{"formula": "HfGeSi4N8", "sg": "Pm", "case": "+1.2% biaxial strain in the (001) plane", "xc": "SevenNet-l3i5 (machine-learned potential)", "volume [Å³ per atom]": 12.2}